According to DFT (r2SCAN), Ga5Co6Fe(01-11) surface (P-3m1) has a surface energy σ of 2.03 J m⁻².

According to r2SCAN+rVV10, the (130) surface of InTe2 (Pnnm) has a surface energy σ of 0.23 J m⁻².

At the DFT (r2SCAN) level, the (001) surface plane of Lu4Al2O9 (LuAM) (P21/c) shows a surface energy σ of 1.34 J m⁻².

According to r2SCAN+rVV10, the (10-17) surface of Lu2GeTe (R-3m) has a surface energy σ of 1.03 J m⁻².

According to r2SCAN+rVV10, HgLuCsTe3(011) surface (Cmcm) has a surface energy σ of 0.39 J m⁻².

At the r2SCAN+rVV10 level, C16 NiZr2(110) surface (I4/mcm) (without spin polarization) shows a surface energy σ of 2.25 J m⁻².

According to DFT (r2SCAN), PdLi2O3(001) surface (C2/m) (remark: may be polar) has a surface energy σ of 2.39 J m⁻².

At the DFT (r2SCAN) level, Cd3PdLi(010) surface (Cmcm) shows a surface energy σ of 0.71 J m⁻².

According to DFT (r2SCAN), double perovskite WZnCa2O6(010) surface has a surface energy σ of 1.00 J m⁻².

At the DFT (r2SCAN) level, the (110) surface of TaFeAs (Pnma) shows a surface energy σ of 1.51 J m⁻².

At the DFT (r2SCAN) level, MoSi2-type PdZr2(103) surface (I4/mmm) shows a surface energy σ of 1.61 J m⁻².

At the DFT (r2SCAN) level, the (101) surface of CuSc8Al7F48 (P-1) shows a surface energy σ of 0.80 J m⁻².

According to DFT (r2SCAN), the (010) surface of Ni5Si (Cmmm) has a surface energy σ of 2.40 J m⁻².

At the r2SCAN+rVV10 level, the (130) surface of BaErCuS3 (Cmcm) shows a surface energy σ of 0.66 J m⁻².

According to DFT (r2SCAN), the (10-11) surface of Pr2Co15Al2 (R-3m) has a surface energy σ of 1.77 J m⁻².

According to DFT (r2SCAN), Fe2Mn3Si3(10-12) surface (P63/mcm) has a surface energy σ of 1.91 J m⁻².